{"formula": "Ag4Al5", "sg": "#2", "xc": "MACE-MPA-0 (machine-learned potential)", "lowest optical phonon at the zone centre (negative if imaginary) [cm⁻¹]": 61.24}
{"formula": "Pb2SnSiP4", "sg": "I-4", "xc": "r2SCAN meta-GGA", "remark": "doubtful: the gap is so narrow that the bands may be inverted", "hole mass (harmonic mean over directions) [m_e]": 0.486}